Calculated properties

- Fe2Hf3Si4 (C2/m), (010) surface, 7.8 Å film: hybrid DFT (HSE06) WF 4.4 eV
- monoclinic La3Mo2WN6 (C2/m): DFT (r2SCAN) bulk modulus K 192 GPa
- tetragonal Mn2Ni2PdCu (I4/mmm): DFT (r2SCAN) total magnetic moment per atom 1.6 μ_B/atom
- tetragonal ordered Ta0.5Nb0.5SiP (P4mm), S dopant on a P site (next to 4 Nb, 4 P and 1 Ta), 1 in 16: DFT (r2SCAN) a-axis lattice constant 3.431 Å, unit cell dimension c 7.728 Å, average bond length at the dopant site (9 nearest neighbors) 2.792 Å, atomic volume change ΔΩ/Ω_0 0.199 %
- palmierite-type Ba3Nb2O8, As dopant on an O site (2-fold site), 1 in 16: DFT (r2SCAN) net magnetic moment of the simulation cell (spin only) 1 Bohr magnetons, highest spin magnetic moment among all atomic sites 0.405 Bohr magnetons
- tetragonal SrMg4 (I4/m), (110)-oriented surface, 20.3 Å film: HISS density of states within about 0.2 eV of the Fermi energy 0.529 states/eV per atom
- cubic IrPtSi (F-43m), As dopant on a Si site, 1 in 8: DFT (r2SCAN) a-axis lattice constant 5.654 Å, average bond length at the dopant site (8 nearest neighbors) 2.478 Å, atomic volume change ΔΩ/Ω_0 0.905 %
- Zr4PdAu (P4/mmm), (110) surface, 9.3 Å film: DFT (r2SCAN) computed bandgap energy 0.0 eV
- tetragonal Ba2InO3Br (P4/nmm), (100)-oriented surface, 6.4 Å film: DFT (PBEsol) surface energy 0.7 J m⁻²
- W8Ge2GaSi13 (I4mm), close pair: rev-vdW-DF2 density of states within about 0.4 eV of the Fermi energy 0.205 states/eV per atom
- orthorhombic GdSI (Pmmn): rVV10 volume 35 Å3/atom
- Ag4In (R-3m), (0001) surface, 11.7 Å film: DFT (r2SCAN) (remark: doubtful) density of states within about 0.2 eV of the Fermi energy 0.369 states/eV per atom
- orthorhombic Rb2PdPtO4 (Amm2), (010)-oriented surface, 12.1 Å film: hybrid DFT (HSE06) (remark: doubtful: it includes the strain energy of another functional's geometry) surface energy 0.2 J m⁻²
- tetragonal ordered Mg2.5Zn0.5Ga2 (P4/mmm): r2SCAN+SOC (remark: doubtful: it includes the strain energy of another functional's geometry) E_f -0.1 eV/atom
- tetragonal CrAu6In (P4/mmm), neutral Cr antisite on the In site, 32-atom cell: DFT (r2SCAN) (remark: not the ground state) mean outward relaxation of the nearest neighbours around the defect -0.040 Å, maximum atomic displacement in the host lattice 0.047 Å
- tetragonal RhNi4 (I4/mmm): DFT (r2SCAN) a-axis lattice constant 2.548 Å, unit cell dimension c 17.47 Å, density 9.888 g cm⁻³, average nearest-neighbor distance ⟨d_NN⟩ 2.477 Å, shortest interatomic distance d_min 2.451 Å
- tetragonal La2Pt2Au (P4/mbm): hybrid DFT (HSE06) computed bandgap energy 0.0 eV
- orthorhombic W2Pt3Pd (Pmm2), (110)-oriented surface, 6.8 Å film: hybrid DFT (HSE06) WF 5.3 eV
- trigonal Sb2Te3 (P-3m1): r2SCAN+D3(BJ) computed bandgap energy 0.4 eV; vs observed: Sb2Te3 (phase not stated): band gap 0.3 eV (approximate value, p-type)
- triclinic Au2Cu13 (P-1), Pd dopant on an Au site, 1 in 4: DFT (LDA) (remark: doubtful: it includes the strain energy of another functional's geometry) substitutional energy -0.3 eV
- monoclinic ordered Hf0.5Ti0.5TaO4 (Cm), neutral Ta vacancy (site 1 of 2), 36-atom cell: DFT (r2SCAN) mean outward relaxation of the nearest neighbours around the defect 0.217 Å, maximum atomic displacement in the host lattice 0.576 Å
- monoclinic Bi2Se3O10 (C2/c), Si dopant on a Se site (3-fold site), 1 in 6: hybrid DFT (HSE06) substitutional energy -5.2 eV
- monoclinic Ge3Se4 (C2/m), (110)-oriented surface, 7.1 Å film: DFT (LDA) computed bandgap energy 0.0 eV
- rhombohedral Ti3PtSe6 (R-3), neutral Pt antisite on the Se site, 30-atom cell, from the pure elements: PET-OMat-S (machine-learned potential) defect formation enthalpy ΔH_f 1.4 eV
- rhombohedral VTlF2 (R-3m), (11-20)-oriented surface, 6.5 Å film: HSEsol computed bandgap energy 0.0 eV
- tetragonal MnSe (I-4m2), neutral Se vacancy, 32-atom cell: hybrid DFT (HSE06) computed widest DOS gap near the Fermi level E_F 2.479 eV, computed HOMO-LUMO gap 2.479 eV, net magnetic moment of the simulation cell (spin only) 0.000 Bohr magnetons, highest spin magnetic moment among all atomic sites 4.502 Bohr magnetons; vs observed: undoped MnSe (NaCl type, Fm-3m): band gap 2.5 eV
- NbNiSn (F-43m), neutral Nb interstitial, 24-atom cell, from the pure elements: hybrid DFT (HSE06) (remark: doubtful: it includes the strain energy of another functional's geometry) defect formation enthalpy ΔH_f 1.5 eV
- cubic Rb2ReBr6 (Fm-3m): PET-OMat-S (machine-learned potential) (remark: not the ground state) longitudinal acoustic velocity (polycrystalline average) 1.896 km/s, polycrystalline shear wave velocity 1.017 km/s, Debye temperature derived from elastic moduli 103.0 K
- Ti2Mo6CN3 (C2), neutral Mo-on-Ti antisite, 36-atom cell, from the pure elements: hybrid DFT (HSE06) (remark: doubtful: it includes the strain energy of another functional's geometry) defect formation enthalpy ΔH_f 1.5 eV
- ZrNi2Sn (P63/mmc), (11-20) surface, 10.6 Å film: r2SCAN+rVV10 density of states within about 0.2 eV of the Fermi energy 0.663 states/eV per atom
- monoclinic ordered Mg0.4Cd0.4Zn0.2S0.6Se0.4 (Cm): DFT (r2SCAN) hole conductivity effective mass (directional harmonic mean) 0.795 m_e, ΔE_mix vs. Cm Cd4ZnS3Se2 and Cm Mg4ZnS3Se2 2.450 meV/atom
- orthorhombic Bi6O3GeS5 (Cmme), middle pair: r2SCANh (remark: doubtful: the moment doesn't fit the electron count, so bands are partly filled on this k-mesh) computed HOMO-LUMO gap 0.000 eV, net magnetic moment of the simulation cell (spin only) 1 Bohr magnetons, highest spin magnetic moment among all atomic sites 0.211 Bohr magnetons